Computed values

## ZnInGaO4 (R3m, #160), Sr_In
HSE06 hybrid DFT results
closest strontium–oxygen distance, charge state +1: 2.37 Å
Sr off-site displacement, q = +1: 0.23 Å

## CoSi2 (Fm-3m), cleavage through a sheet of In on Si sites in the (111) plane, fluorite-type structure, 2.05 In per nm² or 1 per 4 primitive cells of the plane, neutral cell, cut between atomic planes 1.53 Å apart, with Si outermost on both sides
PBEsol on rescaled r2SCAN geometries results
remark: not checked against measurements
change in relaxed cleavage energy per indium atom (energy of segregation from the crystal to the cleaved surface, negative means embrittlement): -1.56 eV
change in relaxed work of separation ΔW_sep/W_sep,0 relative to the pure crystal: -14.9 %
ideal work of separation to form two relaxed surfaces: 2.91 J/m^2